1. tetragonal Fe-Ir-Ga-Sn compound Fe4Ir2GaSn (space group P-4m2), in the Fe4Ir2GaGe lattice: GGA-PBEsol single-crystal elastic constant C13 263.8 GPa, single-crystal elastic constant C33 334.0 GPa, single-crystal elastic constant C44 140.0 GPa, largest single-site spin moment (m_max) 2.838 μ_B, isotropic Poisson ratio (VRH) 0.372, polycrystalline longitudinal sound velocity 5.440 km/s
2. triclinic zinc mercury selenide (Zn2HgSe3) (space group P1): PET-OMat-S (machine-learned potential) wavenumber of the lowest-lying optical phonon at the Brillouin zone centre (negative if imaginary) 25.87 cm⁻¹
3. InAl4P4Sb (space group Imm2), on the lattice of InAl4P4As: r²SCAN calculated minimum direct band gap 0.693 eV
4. tetragonal yttrium platinum borocarbide (space group I4/mmm), -2% uniaxial strain parallel to [001]: HSE06 electronic density of states near the Fermi level (within about 0.2 eV) 0.280 states/eV per atom, strain-induced change in total energy 5.630 meV/atom, longitudinal stress in uniaxial tension (+) or compression (−) -6.947 GPa
5. tetragonal molybdenum germanide (Mo5Ge3) (space group I4/mcm), +0.75% shear deformation between [100] and [001]: HSE06 electronic density of states near the Fermi level (within about 0.4 eV) 0.482 states/eV per atom, strain-induced change in total energy 0.257 meV/atom, shear stress component 0.741 GPa
6. Au3PO4 (space group P-43m): LAK calculated bandgap energy 0.00 eV
7. Ga4SnSb2Te (space group Fmm2), Fmm2 order: B1WC calculated bandgap energy 0.37 eV
8. cubic cadmium chromium telluride (CdCr2Te4) (space group Fd-3m): MACE-MPA-0 (machine-learned potential) E_form -0.29 eV/atom